First-principles data

We ran HSE06@PBE on α-quartz SiO2 in P3_121 and found that its calculated band-gap energy is 7.5 eV. Experiment gives it a band gap of 9.0 eV (quartz, approximate).

We ran LDA on In5AlPSb5 in Cm (under uniaxial strain of +2% in the [100] direction, other dimensions fixed) and found that its average distance from each atom to its closest neighbor is 2.684 angstrom, its minimum distance from P to its nearest neighbors is 2.573 angstrom and its first-shell P bond distance (max.) is 2.639 angstrom.

When ordered Hf0.375Ti0.625N in P2/m is calculated with r2SCAN, the volume is 10 Å^3/atom.

When FeCo2Ni in P4/mmm is calculated with LDA, the volume is 10 Å^3/atom.

When Ta2W3VC6 in Cm ((010) plane strained biaxially by -1%) is calculated with PET-MAD-S 1.6 (machine-learned potential), the strain energy per atom is 3.966 meV atom⁻¹ and the average in-plane stress (tensile positive) is -5.963 GPa.

When SnGeS2 in Pmc21 (on the lattice of PbGeS2) is calculated with PBE0@PBE, the calculated minimum direct band gap is 2.205 eV.

We ran PBEsol on CdZnTe2 in P-4m2 (-1.2% biaxial strain in the (110) plane) and found that its volume is 31 Å^3/atom.

When Ta2ZrC3 in Immm (on the lattice of Ta2TiC3) is calculated with PBEsol, the DOS within ~0.2 eV of EF is 0.269 states/eV per atom.